First-principles data

crystal & space group & system & functional & result & experiment \\
\hline
Cs$_2$PbCl$_2$At$_2$ & I4/mmm, tetragonal & at 3 gigapascals & DFT-LDA & lowest optical phonon at the zone centre (negative if imaginary) 19.49 cm⁻¹ & - \\
HfTeSe & C2/m, monoclinic & -0.75% biaxial strain parallel to (100) & rVV10 & lowest optical phonon at the zone centre (negative if imaginary) 53.65 cm⁻¹ & - \\
Rb$_2$K$_2$Sr$_3$CaSb$_4$ & Fmm2, orthorhombic & - & r²SCAN & lowest optical phonon at the zone centre (negative if imaginary) 32.87 cm⁻¹; mean electronic relative permittivity 5.416; long-wavelength refractive index (mean over directions) 2.327 & - \\
rock-salt GaN & Fm-3m & -3% biaxial strain in the (111) plane & DSH & calculated smallest direct gap 4.857 eV & unstrained GaN (2H, P63mc): band gap 3.4 eV \\